| Crystal | Symmetry | System | Theory | Result |
|---|---|---|---|---|
| Sb6TeSe3 | Pm | +1.2% biaxial strain in the (100) plane | DFT (r2SCAN) | D(E) averaged from about 0.2 eV below to about 0.2 eV above EF 0.395 states/eV per atom; strain-induced change in total energy 1.627 meV atom⁻¹; average in-plane stress (tensile positive) 0.738 GPa |
| tetragonal Pt₂Co | I4/mmm | - | DFT (PBEsol) | atomic volume 13.6 Å³ per atom |